Computed values

B3N2As [I-4m2, #119], neutral B vacancy (V(B)) (next to 4 N), 30-atom cell, from the pure elements by PBEsol (remark: doubtful) => defect formation enthalpy ΔHf -0.42 eV
Ti5TaRu6 [Immm], neutral Ru-on-Ti antisite (site 1 of 3), 24-atom cell, from the pure elements by r2SCAN+rVV10 => defect formation enthalpy ΔHf 2.77 eV
Ca3Pd7Ag2 intermetallic [C2/m, #12], neutral Pd vacancy (V(Pd)) (7-fold site), 36-atom cell, from the pure elements by PET-OMat-S (machine-learned potential) => defect formation enthalpy ΔHf 1.35 eV
ordered Hf0.5Zr0.5Ga3 [P4/mmm, #123], neutral Hf antisite on the Ga site (Hf(Ga)) (next to 8 Ga and 4 Zr), 32-atom cell, from the pure elements by HSE06 (remark: doubtful: it includes the strain energy of another functional's geometry) => defect formation enthalpy ΔHf 0.05 eV
ordered Mg0.375Cd0.625Te [Pm, #6], neutral Mg vacancy (V(Mg)) (site 2 of 3), 32-atom cell, from the pure elements by r²SCAN (remark: doubtful: a missing or small moment may come from starting with too little spin, or none) => defect formation enthalpy ΔHf 4.06 eV
Fe4Co3Ni intermetallic [Pmmm, #47], neutral Fe vacancy (V(Fe)) (next to 6 Co and 2 Ni), 32-atom cell, from the pure elements by r²SCAN => defect formation enthalpy ΔHf 1.93 eV
Au4In7Bi intermetallic [P-43m, #215], neutral In vacancy (V(In)) (site 3 of 3), 24-atom cell, from the pure elements by HSE06 (remark: doubtful: it includes the strain energy of another functional's geometry) => defect formation enthalpy ΔHf 1.11 eV
Ti4NbMo3C4 (titanium niobium molybdenum carbide) [R3m, #160], neutral C vacancy (V(C)) (next to 2 Mo, 1 Nb and 3 Ti), 24-atom cell, from the pure elements by HSE06 (remark: doubtful: it includes the strain energy of another functional's geometry) => defect formation enthalpy ΔHf 2.09 eV
Sc2InN3 (scandium indium nitride) [Pmmm, #47], neutral Sc antisite on the In site (Sc(In)), 48-atom cell, from the pure elements by AM05 (remark: doubtful: it includes the strain energy of another functional's geometry) => defect formation enthalpy ΔHf -4.61 eV
Zr5Sb3P [P6_3/mcm, #193], neutral Sb antisite on the Zr site (Sb(Zr)) (17-fold site), 36-atom cell, from the pure elements by HSE06 (remark: doubtful: it includes the strain energy of another functional's geometry) => defect formation enthalpy ΔHf 3.87 eV
Sn3PtS4Se4 [P1, #1], neutral Se antisite on the Sn site (Se(Sn)) (site 2 of 3), 24-atom cell, from the pure elements by OFR2 (remark: doubtful: it includes the strain energy of another functional's geometry) => defect formation enthalpy ΔHf 1.94 eV
MnAsSe4, neutral Mn vacancy (V(Mn)) in a sheet, 36-atom cell, from the pure elements by HSE06 (remark: doubtful: it includes the strain energy of another functional's geometry) => defect formation enthalpy ΔHf 4.75 eV
K3Mn2O8 (potassium manganese oxide) [R-3m, #166], neutral O vacancy (V(O)) (5-fold site), 26-atom cell, from the pure elements by r²SCAN => defect formation enthalpy ΔHf 1.34 eV
ordered Sn0.125Ge0.75Si0.125 [Amm2, #38], neutral Ge antisite on the Sn site (Ge(Sn)), 32-atom cell, from the pure elements by MACE-MPA-0 (machine-learned potential) => defect formation enthalpy ΔHf -0.27 eV
Hg3ZnSe2Te2 [Pm, #6], neutral Hg vacancy (V(Hg)) (site 1 of 3), 32-atom cell, from the pure elements by HSE06 => defect formation enthalpy ΔHf 1.50 eV
InGa3P2As2 [R3m, #160], neutral As antisite on the P site (As(P)) (site 3 of 4), 48-atom cell, from the pure elements by r2SCAN+D4 (remark: doubtful: it includes the strain energy of another functional's geometry) => defect formation enthalpy ΔHf 0.03 eV
GaAl2P3 (gallium aluminum phosphide) [P3m1, #156], neutral P vacancy (V(P)) (next to 1 Al and 3 Ga), 24-atom cell, from the pure elements by r²SCAN (remark: doubtful) => defect formation enthalpy ΔHf 3.80 eV
Zn3STe2 [P6_3mc, #186], neutral H interstitial (H(i)), 36-atom cell, from the pure elements by r2SCAN+D4 (remark: doubtful: it includes the strain energy of another functional's geometry) => defect formation enthalpy ΔHf 1.42 eV
WMo3Se6Te2 [Pm], neutral W-on-Te antisite (next to 2 Mo and 1 W), 24-atom cell, from the pure elements by PET-OMAD-S (machine-learned potential) (remark: doubtful: it includes the strain energy of another functional's geometry) => defect formation enthalpy ΔHf 4.79 eV
Ba6PdAg5 intermetallic [C2/m, #12], neutral Pd self-interstitial (Pd(i)), 36-atom cell, from the pure elements by r2SCAN+D3(BJ)-ATM => defect formation enthalpy ΔHf -0.22 eV
CsAgCl3 (cesium silver chloride) [I4/mmm, #139], neutral Ag vacancy (V(Ag)) (6-fold site), 40-atom cell, from the pure elements by r2SCAN-L (remark: doubtful: it includes the strain energy of another functional's geometry) => defect formation enthalpy ΔHf 1.80 eV
Rb2MnHgCl6 (rubidium manganese mercury chloride) [R-3, #148], neutral Rb vacancy (V(Rb)), 30-atom cell, from the pure elements by MACE-MPA-0 (machine-learned potential) (remark: not the ground state) => defect formation enthalpy ΔHf 3.75 eV
Nb2W2S3Se5 [Pm, #6], neutral W vacancy (V(W)) (next to 2 S and 4 Se), 24-atom cell, from the pure elements by MS-PBEl (remark: doubtful: it includes the strain energy of another functional's geometry) => defect formation enthalpy ΔHf 3.84 eV
KCaBr3 [R-3], neutral Ca vacancy, 30-atom cell, from the pure elements by PBEsol => defect formation enthalpy ΔHf 8.56 eV
Ti3Cu intermetallic [P4/mmm, #123], neutral Cu antisite on the Ti site (Cu(Ti)) (next to 4 Cu and 8 Ti), 32-atom cell, Cu-rich by r2SCAN+rVV10 => defect formation enthalpy ΔHf 0.43 eV
MnFe3N4 (manganese iron nitride) [I-42m, #121], neutral B interstitial (B(i)), 32-atom cell, from the pure elements by PET-OMat-S (machine-learned potential) => defect formation enthalpy ΔHf 1.17 eV
IrCuAl6 intermetallic [P4/mmm, #123], neutral Al antisite on the Ir site (Al(Ir)), 32-atom cell, from the pure elements by PET-OMat-S (machine-learned potential) => defect formation enthalpy ΔHf 2.14 eV
MgZnGa4O8 [R3m], neutral O vacancy (next to 3 Ga and 1 Mg), 28-atom cell, from the pure elements by TM (remark: doubtful: it includes the strain energy of another functional's geometry) => defect formation enthalpy ΔHf 4.91 eV
LaAg2Zn intermetallic [R-3m, #166], neutral Zn vacancy (V(Zn)), 32-atom cell, from the pure elements by vdW-DF3-opt1 (remark: doubtful: it includes the strain energy of another functional's geometry) => defect formation enthalpy ΔHf 1.14 eV
Ti4Mo3Al9 intermetallic [P4/mmm, #123], neutral Mo vacancy (V(Mo)) (site 2 of 2), 32-atom cell, from the pure elements by MACE-MPA-0 (machine-learned potential) => defect formation enthalpy ΔHf 1.42 eV
ordered Hf0.5Ti1.5Ga [Pmc2_1, #26], neutral Ti self-interstitial (Ti(i)), 24-atom cell, from the pure elements by PBEsol => defect formation enthalpy ΔHf 1.95 eV
Ir2Cu3Al5 [C2/m], neutral Al-on-Ir antisite, 30-atom cell, from the pure elements by SevenNet-0 (machine-learned potential) => defect formation enthalpy ΔHf 1.55 eV